Simulation summary

r2SCAN molecular dynamics run on initially bare Al(100), then modified (added F: 9.4 per nm²), recoil ejection of AlF from the surface, kick along the outward normal to the group AlF as a whole, which has 4 Al-F bonds to the surface and whose Al lies 2.09 Å below the highest atom, 1.27 nm² cell at 0 K, one trajectory after a recoil of 10.63 eV, the departing fragment being the kicked atoms with any ligands that hung on them, less any that have broken away (remark: may be off, as the trajectory didn't conserve energy well) finished: magnetic moment within the departing fragment's atomic spheres (at 93.62 fs) = 0.27 μB, magnetic moment within the departing fragment's atomic spheres (at 117.09 fs) = 0.31 μB, magnetic moment within the departing fragment's atomic spheres (at 146.97 fs) = 0.30 μB, magnetic moment within the departing fragment's atomic spheres (at 177.29 fs) = 0.26 μB, magnetic moment within the departing fragment's atomic spheres (at 209.41 fs) = 0.28 μB, magnetic moment within the departing fragment's atomic spheres (at 268.2 fs) = 0.28 μB